Calculated properties

Task: estimate the GGA-PBEsol result for a neutral iridium vacancy defect (Vac_{Ir}) in Co2IrNi3Si6 (space group Pmm2) (48 atoms per supercell).
Answer: N(E) within ~0.4 eV of E_F 0.379 states/eV per atom, spin polarization near the Fermi level -13.32 %, net μ_spin per cell 2.751 μB and largest atomic spin magnetic moment 0.376 μB